{"compound": "reaction Mo(NH2)(Cp)* → Mo(Cp)* + NH2* on Mo/N-terminated β-Mo2N(001)", "method": "harmonic transition-state theory on RPBE//rev-vdW-DF2", "log10 of the forward rate constant in s⁻¹ (200 °C)": 2.8, "log10 of the forward rate constant in s⁻¹ (300 °C)": 4.6, "log10 of the forward rate constant in s⁻¹ (400 °C)": 5.9, "log10 of the backward rate constant in s⁻¹ (300 °C, per site at unit coverages)": 5.5}
{"compound": "cyclo[C(CHCH)CHCHCHCH]_ads → cyclo[C(CCH)CHCHCHCH]_ads + H_ads at the Al/Co-terminated CoAl(110) surface", "method": "harmonic transition-state theory on optB88-vdW//rev-vdW-DF2", "remark": "the same calculation in rev-vdW-DF2 missed its lab check on barriers", "log10 of the forward rate constant in s⁻¹ (200 °C)": 6.0, "log10 of the forward rate constant in s⁻¹ (300 °C)": 7.2, "log10 of the forward rate constant in s⁻¹ (400 °C)": 8.1, "log10 of the backward rate constant in s⁻¹ (300 °C, per site at unit coverages)": 3.5}
{"compound": "elementary step NHN* + * → N2* + H* on Ir(211)", "method": "harmonic transition-state theory on RPBE//rev-vdW-DF2", "log10 of the forward rate constant in s⁻¹ (200 °C)": 4.7, "log10 of the forward rate constant in s⁻¹ (300 °C)": 6.2, "log10 of the forward rate constant in s⁻¹ (400 °C)": 7.3, "log10 of the backward rate constant in s⁻¹ (300 °C, per site at unit coverages)": -5.7}
{"compound": "the reaction Ru(EtCp)(dmpd)* → Ru(cyclo[C(CHCH3)CHCHCHCH])(dmpd)* + H* on Ru(0001) precovered with 0.6 (EtCp) per nm²", "system": "1.59 nm² cell, dmpd: 2,4-dimethylpentadienyl", "method": "harmonic transition-state theory on rev-vdW-DF2", "remark": "this method missed its lab check on clean surfaces' barriers; may be too fast, as any rise to the separated fragments isn't counted", "log10 of the forward rate constant in s⁻¹ (200 °C)": 10.2, "log10 of the forward rate constant in s⁻¹ (300 °C)": 10.7, "log10 of the forward rate constant in s⁻¹ (400 °C)": 11.1}
{"compound": "decomposition of adsorbed Rh(CH3CH(CH2)CH3)(PF3)2 to adsorbed Rh(PF3)2 and CH3CH(CH2)CH3 species on the Al/Rh-terminated (110) surface of RhAl", "method": "harmonic transition-state theory on RPBE//rev-vdW-DF2", "log10 of the forward rate constant in s⁻¹ (200 °C)": 6.4, "log10 of the forward rate constant in s⁻¹ (300 °C)": 7.5, "log10 of the forward rate constant in s⁻¹ (400 °C)": 8.3, "log10 of the backward rate constant in s⁻¹ (300 °C, per site at unit coverages)": 1.0}
{"compound": "RuF5(a) + SiCl3(a) → RuF4(a) + SiCl3F(a) step at the ruthenium/silicon-terminated (110) plane of RuSi with the CsCl crystal structure", "method": "harmonic transition-state theory on rev-vdW-DF2", "remark": "this method missed its lab check on barriers; only an estimate, as no saddle converged; further bonds break past the saddle", "log10 of the forward rate constant in s⁻¹ (200 °C, per site at unit coverages)": -0.1, "log10 of the forward rate constant in s⁻¹ (300 °C, per site at unit coverages)": 1.7, "log10 of the forward rate constant in s⁻¹ (400 °C, per site at unit coverages)": 2.9, "log10 of the backward rate constant in s⁻¹ (300 °C, per site at unit coverages)": 3.1}
{"compound": "AlH3Br* → AlH3* + Br* on the Al-terminated Al3Ti(110) surface", "method": "harmonic transition-state theory on optB88-vdW//rev-vdW-DF2", "remark": "the same calculation in rev-vdW-DF2 missed its lab check on barriers", "log10 of the forward rate constant in s⁻¹ (200 °C)": 9.8, "log10 of the forward rate constant in s⁻¹ (300 °C)": 10.4, "log10 of the forward rate constant in s⁻¹ (400 °C)": 10.8, "log10 of the backward rate constant in s⁻¹ (300 °C, per site at unit coverages)": 10.6}
{"compound": "cyclo[CH(SiCl3)CHCHCHCH]* → cyclo[CH(SiCl2)CHCHCHCH]* + Cl* on Ni-terminated δ-Ni2Si(100) (axes b < a < c)", "method": "harmonic transition-state theory on rev-vdW-DF2", "remark": "this method missed its lab check on barriers; the barrier may be too low, as DFT didn't follow the whole path", "log10 of the forward rate constant in s⁻¹ (200 °C)": 0.3, "log10 of the forward rate constant in s⁻¹ (300 °C)": 2.5, "log10 of the forward rate constant in s⁻¹ (400 °C)": 4.1, "log10 of the backward rate constant in s⁻¹ (300 °C, per site at unit coverages)": -7.7, "log10 of the reaction probability per collision from the gas (300 °C)": 0.0}
{"compound": "elementary step Ni(CH3N(CH3)CHCH(CH3)O)(ads) → Ni(ads) + CH3N(CH3)CHCH(CH3)O(ads) on the mixed Ni/Si-terminated NiSi(111) surface", "method": "harmonic transition-state theory on r2SCAN+rVV10//rev-vdW-DF2", "remark": "the same calculation in rev-vdW-DF2 missed its lab check on barriers", "log10 of the forward rate constant in s⁻¹ (200 °C)": 5.3, "log10 of the forward rate constant in s⁻¹ (300 °C)": 6.8, "log10 of the forward rate constant in s⁻¹ (400 °C)": 7.9, "log10 of the backward rate constant in s⁻¹ (300 °C, per site at unit coverages)": 5.9}
{"compound": "step Ti(CH3CH(CH3)O)* → Ti* + CH3CH(CH3)O* on the N/Ti-terminated TiN(100) surface", "method": "harmonic transition-state theory on rev-vdW-DF2", "remark": "this method missed its lab check on barriers", "log10 of the forward rate constant in s⁻¹ (200 °C)": -2.8, "log10 of the forward rate constant in s⁻¹ (300 °C)": -0.1, "log10 of the forward rate constant in s⁻¹ (400 °C)": 1.8, "log10 of the backward rate constant in s⁻¹ (300 °C, per site at unit coverages)": 10.2}
{"compound": "splitting of chemisorbed C2H5 into adsorbed C2H4 and a hydrogen adatom on Si-terminated C54-type TiSi2(111)", "method": "harmonic transition-state theory on optB88-vdW//rev-vdW-DF2", "remark": "the same calculation in rev-vdW-DF2 missed its lab check on barriers", "log10 of the forward rate constant in s⁻¹ (200 °C)": -1.2, "log10 of the forward rate constant in s⁻¹ (300 °C)": 1.2, "log10 of the forward rate constant in s⁻¹ (400 °C)": 2.8, "log10 of the backward rate constant in s⁻¹ (300 °C, per site at unit coverages)": 4.7}
{"compound": "the reaction RhCp(CO)2* + H* → Rh(CO)2* + CpH* on Rh(111) precovered with 5.1 H per nm²", "system": "1.57 nm² cell", "method": "harmonic transition-state theory on RPBE//rev-vdW-DF2", "remark": "only an estimate, as no saddle converged; may be too fast, as any rise to the separated fragments isn't counted", "log10 of the forward rate constant in s⁻¹ (200 °C, per site at unit coverages)": -12.5, "log10 of the forward rate constant in s⁻¹ (300 °C, per site at unit coverages)": -8.1, "log10 of the forward rate constant in s⁻¹ (400 °C, per site at unit coverages)": -4.9}